First-principles data

PBE0-D3(BJ)/SMD//B3LYP-D4 gives the aqueous cleavage of the Hf-N bond of Hf(NH2)3-NHHf(NH2)3 (a cluster model of a nitrogen-rich nitride of Hf) by OH⁻ (1 M etchant, +3 explicit H2O, hydrolytic cleavage) (remark: this method missed its lab check; the metal has fewer neighbors than in many solids, so may react far more easily than its film; the metal may hold too few waters; ωB97M-V's barriers on metals are below measured ones; forms with a further bridge, which can be much lower, were left out) an effective activation Gibbs energy at 25 °C (maximum rise above the lowest preceding minimum, reactants included) of 45.4 kJ mol⁻¹ and a log10 of the per-bond transition state theory rate in s⁻¹ at 25 °C in 1 M etchant of 4.8.

r2SCAN+rVV10 predicts that the etch step NF3(g) → F (on 3 Pd) + NF2 (on 1 Pd) (NF3 breaking its N-F bond) on clean Pd(111) (in-plane supercell area: 1.05 nm2) (remark: not checked against measurements; r2SCAN+rVV10's magnetism here may be an artefact) has a ΔE_ads before reaction (negative if bound) of -0.42 eV and a ΔE from the separated reactants to the product of -1.90 eV.

HSE06-D3(BJ)//r2SCAN+rVV10 gives the reaction Mg(C5H5)2(g) + NH2* → NH(MgC5H5)* + C5H6(g) (exchange with a surface group; the two bonds swap partners) at a surface Al atom on H-terminated AlN(0001) apart from the reaction site (fractional H surface coverage 0.75, Al-H at a neighbouring site, slab supercell with 1.00 nm² surface area per side) (remark: not checked against measurements; the surface rearranged as it relaxed) a transition-state energy relative to an intermediate of 1.91 eV, an E_TS relative to separated reactants of 0.02 eV and an E_a,rev (from an intermediate) of 1.59 eV.

ωB97X-D3(BJ) gives the transition state of the gas-phase ligand exchange MoO2Br2 + SiH3N(CH3)2 → MoO2(N(CH3)2)Br + SiH3Br (singlet path) an imaginary frequency ν‡ (absolute value) of 83 cm^-1 and a Hirshfeld charge of the first reactant fragment of -0.03 e.

rev-vdW-DF2 predicts that the surface reaction H2O_ads + I_ads → HI_ads + OH_ads on Si-terminated tetragonal MoSi2(112) (remark: not checked against measurements) has a ΔE_r (each adsorbed species calculated separately) of 0.36 eV.

HSE06-D3//r2SCAN+rVV10 predicts that SiCl4 adsorbed on Si(111)-(1×1)-Cl with monolayer Cl termination of the top Si atoms (associative (non-dissociative) adsorption at 0.87 nm⁻²) (remark: not checked against measurements) has an energy of adsorption, negative when adsorption is favorable of -0.37 eV.

r2SCAN+rVV10 predicts that the reaction O-H* + MoOCl4 → O-MoOCl3* + HCl at a full inhibitor layer of acetic acid (bound by AcOH + OH* → C2H3O2* + H2O; 3.4 per nm²) on a-SiO2 slab with 4.1 surface OH per nm² (1.45 nm² periodic slab model) (remark: not checked against measurements; one patch of a glass that a learned potential made; the separated products may be too high; the slab has a lower form) has a reaction energy to the fully separated products, referenced to the separated reactants of 0.60 eV.

HSE06 predicts that a substitutional Al impurity at the Sn site in rutile tin dioxide (charge 0, spin 1/2, about C2v symmetry, nucleus: Al with 6 O at 1.85 to 2.12 Å, part of the defect, 2.12 Å from the atom with the most spin) (remark: the isotropic part lacks core polarization) has a smallest-magnitude principal value of the ²⁷Al hyperfine tensor of -9.65 MHz, a principal ²⁷Al hyperfine coupling of second-largest magnitude of -12.3 MHz and a principal ²⁷Al hyperfine coupling of largest magnitude of -12.5 MHz.

transition-state theory on ωB97M-V//r2SCAN+rVV10 predicts that the reaction C2H2(g) → C2H2* (addition to dangling bonds; one C atom bonds to each site) at the two atoms of one dimer (bare Ge and bare Ge) on otherwise H-passivated Si(001)-2×1 surface (2.36 nm² simulation cell) (remark: r2SCAN+rVV10 missed its lab check on barriers) has a log10 of the reaction rate per free site in s⁻¹ from the gas at 1 Torr and 400 °C of 3.2, a log10 of the reaction rate per free site in s⁻¹ from the gas at 1 Torr and 600 °C of 3.1, a log10 of the reaction rate per free site in s⁻¹ from the gas at 1 Torr and 800 °C of 3.1, a log10 of the reaction rate per free site in s⁻¹ from the gas at 1 Torr and 1000 °C of 3.2, a log k (base 10, s⁻¹) referenced to the adsorbed state, T = 400 °C of 8.4 and a log k (base 10, s⁻¹) referenced to the adsorbed state, T = 600 °C of 9.2.

PBEsol ΔSCF on r2SCAN+rVV10 geometries predicts that a surface Hf atom (bonded to 7 O; 2.5 Å below the adsorbate-free surface's top heavy atom) beside intact adsorbed ZrCp(NMe2)3 on amorphous HfO2 surface with OH at an areal density of 6.7 nm⁻² (surface coverage 0.84 nm⁻²) (remark: its lab check passed, but had no case like this; one small patch, and a learned potential made the glass; its calibration, in a metal, may not carry over; a bond of the surface opens; less sure for a transition metal in a compound) has a binding energy E_b of the hafnium 4f7/2 level with respect to the vacuum level of the surface without adsorbates (calibrated to one measured line) of 20.72 eV.

harmonic transition-state theory on RPBE//rev-vdW-DF2 gives SiHF2* dissociation to SiF2* + H* at the (111) surface of molybdenum a log10 of the forward rate coefficient in s⁻¹ at 200 °C of 10.5, a log10 of the forward rate coefficient in s⁻¹ at 300 °C of 11.0, a log10 of the forward rate coefficient in s⁻¹ at 400 °C of 11.4 and a log10 k_b (s⁻¹ per site, unit coverages) at 300 °C of 9.2.

r2SCAN gives cleavage on the (111) plane of AuAl2 (space group Fm-3m) (fluorite-type structure, cut between atomic planes 1.73 Å apart, with Al outermost on both sides) (remark: not checked against measurements) an ideal work of separation to form two surfaces relaxed with (1×1) periodicity of 2.46 J/m², an unrelaxed cleavage energy (total for both faces) of 2.52 J/m², a maximum traction under rigid separation of 17.5 GPa, a crack opening at the maximum of the traction–separation curve of 0.49 Å and an unrelaxed work of separation per bond broken of 0.49 eV.